With HSE, we obtain for the SrMgPdSi₂ (1 0 0) surface (No. 119) (film thickness 4.2 Å) an electron work function of 2.69 eV.
Calculations on the HfTiNbN₃ (112̄0) surface (No. 156) (film thickness 6.2 Å) with GGA-PBEsol yield an electron work function of 3.27 eV.
With GGA-PBEsol, we obtain for the (001) surface of Ag2Te3 (Immm) (14.9 Å film) an electron work function of 4.91 eV.
Calculations on the Ti₃MoPt (0 0 1) surface (No. 63) (film thickness 8.8 Å) with HSE yield an electron work function of 4.52 eV.
With vdW-DF3-opt2, we obtain for the Ni₃Cu₅In₄ (101̄0) surface (No. 164) (film thickness 7.4 Å) an electron work function of 4.62 eV.
Calculations on the YIr₂B₂ (0 1 0) surface (No. 70) (film thickness 4.6 Å) with GGA-PBEsol yield an electron work function of 4.57 eV.
With GGA-PBEsol, we obtain for the LiYCu₂P₂ (101̄0) surface (No. 164) (film thickness 10.2 Å) an electron work function of 4.63 eV.
With LDA, we obtain for a (112̄0) surface slab of Pt₇Ni₂ (roughly 7 Å in thickness, a {211} face of the cubic parent, outermost platinum substituted with iridium) an electron work function of 5.57 eV.
Calculations on a (110) surface slab of Sc₃Ru₂Co (roughly 9 Å in thickness, a {110} face of the cubic parent, outermost cobalt substituted with rhodium) with HSE yield an electron work function of 4.06 eV.
With r²SCAN+SOC, we obtain for the Nb₂Cu (1 0 0) surface (No. 140) (film thickness 12.5 Å) an electron work function of 3.73 eV.
Calculations on the Zr₃Al₂ (1 0 0) surface (No. 136) (film thickness 7.6 Å) with GGA-PBEsol yield an electron work function of 3.69 eV.
With HSE, we obtain for a (001) surface slab of CaCo₄Sn₆ (thickness t ≈ 9 Å (ordered-cell indices), Ge substitution at the outermost Sn sites) an electron work function of 4.82 eV.